First-principles data

near-interfacial O_i defect in the SiO2-on-4H-SiC(11-20) structure, 0.8 Å into the amorphous SiO2 from interface 2, bonded to 3 Si at charge +2, bonded to 2 Si at charge -2 | TASK (remark: one site in one model; shallow levels aren't counted; includes a wider rearrangement of the stack; involves a charge that breaks a bond of the interface's own; probably a metastable form; the defect moves or rebonds away from this site; its depth differs with its charge) | stable charge with the Fermi level at the VBM of 4H-SiC: 2 e
the reaction Zn(C2H5)2Cl* + WO2Cl* → WO2(C2H5)Cl* + Zn(C2H5)Cl* on W(110) | harmonic transition-state theory on r2SCAN+rVV10//rev-vdW-DF2 (remark: the same calculation in rev-vdW-DF2 missed its lab check on barriers; a bond is so stretched that an adsorbate may be little more than its pieces; the barrier may be far too high, as the path may not begin at the reactant's lowest pose; the path may not begin at the reactant's pose; only an estimate, as no saddle converged; a reactant or product has no intact minimum) | log10 of the forward rate constant in s⁻¹ (200 °C, per site at unit coverages): 9.2 | log10 of the forward rate constant in s⁻¹ (300 °C, per site at unit coverages): 9.8 | log10 of the forward rate constant in s⁻¹ (400 °C, per site at unit coverages): 10.3
Ru(0001) with 0.25 ML of O in hcp hollows, (2×2), band of the in-plane vibration of H bonded to three Ru (the higher in wavenumber of 2 such; one mode per cell) at the reacting site after the step RuCp2 → C10H9Ru* + H* (RuCp2 dissociates at a C-H bond of a ring), 1.0 nm² cell | GGA-PBEsol (remark: such values missed their lab check in r2SCAN+rVV10; the product may have lower forms) | harmonic wavenumber: 914 cm-1
α-AlF3 (01-12) surface with one additional AlF3 unit on it, reaction Al(acnac)* + 2 F* → AlF2(acnac)(g) (acnac = 4-iminopent-2-en-2-olate) at the added Al atom (originally bonded to 5 F), 1.92 nm² cell | rev-vdW-DF2//r2SCAN+rVV10 (remark: not checked against measurements; a state may be metastable) | desorption energy of the etch product: 2.38 eV
GaAs (gallium arsenide), Ga on the As site next to a substitutional Te impurity at the As site, charge 0, spin 1/2, about Cs symmetry, nucleus: As with 4 Ga at 2.46 to 2.47 Å, 3.99 Å from the atom with the most spin | DD-PBE0 on HSE06 geometries | quadrupole coupling eQVzz/h of ⁷⁵As: 18.7 MHz | net spin on the atom (in its Voronoi cell): 0.062 electrons
amorphous Ga-Zn mixed oxide with a molar Ga-to-Zn ratio of 5:1, Ga atom (bonded to 4 O; 3.22 Å from the defect) at an O vacancy with one H 2.1 Å away (charge -1; as H on metal; the missing O was bonded to 3 Ga; the metals nearest to the vacant site are Ga at 1.5 Å, Ga at 1.6 Å, Ga at 2.1 Å, Ga at 3.2 Å and Zn at 3.3 Å) | LAK on r2SCAN geometries (remark: such values missed their lab check; a learned potential made the glass; metals trap two of the electrons; the sign means little, as η is near 1) | quadrupole coupling C_Q of ⁷¹Ga: 15.9 MHz
amorphous InGaZnO4, Ga atom (bonded to 5 O; 3.55 Å from the defect) at an O vacancy with one H 2.3 Å away (charge +1; as H on metal; the missing O was bonded to 1 In, 1 Ga and 2 Zn; the metals nearest to the vacant site are Ga at 2.0 Å, Zn at 2.2 Å, Zn at 2.4 Å, In at 3.0 Å and Ga at 3.1 Å) | r²SCAN (remark: not checked against measurements; a learned potential made the glass; without the cell's charged background, about 0.2 eV higher per unit of positive charge; with the core hole its sign may differ) | initial-state Ga 1s binding-energy shift (relative to its element's mean in the defect-free film): 0.06 eV | initial-state Ga 1s binding-energy shift (relative to the same atom without the defect): -0.05 eV
Os/Os(0001), single adatom at a B-type step | transition-state theory on PBEsol with r2SCAN+rVV10's prefactor (remark: the same calculation in r2SCAN+rVV10 missed its lab check on barriers) | rate per path of hopping along the step's foot (25 °C): 1.6e-06 s⁻¹ | rate per path of hopping along the step's foot (100 °C): 0.0060 s⁻¹ | rate per path of hopping along the step's foot (250 °C): 70 s⁻¹ | rate per path of hopping along the step's foot (400 °C): 12000 s⁻¹